Computed values

Compound; Space group; Functional; net spin moment [Bohr magnetons per atom]
Ba3ZnP3; Cmce; r2SCAN+rVV10; 0.08
cubic lanthanum chromium titanium oxide LaCr₃Ti₄O₁₂; Im3̄; r2SCAN+U; 0.65
LaFeC2; Amm2; r2SCAN meta-GGA; 0.00
Ti2MnCoRh2Al2; P-4m2; r2SCAN meta-GGA; 0.20
rhombohedral PbMn(SeO₄)₂; R32; r2SCAN+U; 0.42
monoclinic intermetallic Ni₃PtCu; C2/m; r2SCAN meta-GGA; 0.44
hexagonal strontium rhodium nitride Sr₃RhN₃; P6₃/m; r2SCAN meta-GGA; 0.12
monoclinic K₄EuGe₂Se₆; C2; r2SCAN+rVV10; 0.54
monoclinic Ag₂(SO₄)F; C2; r2SCAN+rVV10; 0.00
orthorhombic lanthanum magnesium telluride LaMgTe₂; Amm2; r2SCAN+rVV10; 0.00
VFe2Pd9; P4/mmm; r2SCAN meta-GGA; 0.88
Li2SrUCl8; Cmmm; r2SCAN+U; 0.17
Rb3Ce3ThSe8; R-3m; r2SCAN+rVV10; 0.07
orthorhombic titanium cobalt nitride Ti₄CoN₂; Cmcm; r2SCAN meta-GGA; 0.00
monoclinic Cs₂EuP₂O₇; C2/c; r2SCAN meta-GGA; 0.58
Bi2ZnCoO6; R3; r2SCAN+U; 0.00
orthorhombic yttrium iron ruthenium oxide Y₂FeRuO₇; Imma; r2SCAN+U; 0.18
tetragonal scandium tin nitride Sc₄Sn₂N; I4/mmm; r2SCAN meta-GGA; 0.09
Fe-langasite Sr₃Fe₃SbSi₂O₁₄; -; r2SCAN+U; 0.22
trigonal nickel iridium selenide Ni₃IrSe₈; P3̄m1; r2SCAN+rVV10; 0.00
AgRhO3; Pmma; r2SCAN meta-GGA; 0.00
Cu3Co4O12; Im-3; r2SCAN+U; 0.16
monoclinic NaNi₂P₃O₁₀; P2₁/m; r2SCAN+U; 0.00
Sc5ZrCu4; P4/mmm; r2SCAN meta-GGA; 0.00
rhombohedral cobalt tin selenide Co₃Sn₂Se₂; R3̄m; r2SCAN meta-GGA; 0.14
monoclinic sodium calcium iridium oxide Na₂CaIrO₄; P2/m; r2SCAN meta-GGA; 0.00
orthorhombic intermetallic VNiIr₆; Fmmm; r2SCAN meta-GGA; 0.00
ScMnFe4; F-43m; r2SCAN meta-GGA; 2.16
cubic calcium lead nitride Ca₆Pb₂N; Fm3̄m; r2SCAN meta-GGA; 0.11
tetragonal magnesium indium chromium fluoride MgIn₂CrF₆; I4/mmm; r2SCAN+U; 0.40
orthorhombic sodium plutonium bromide Na₂PuBr₅; Cmcm; r2SCAN+rVV10; 0.62
monoclinic lithium zinc vanadium oxide LiZn₂V₃O₈; C2/c; r2SCAN+U; 0.00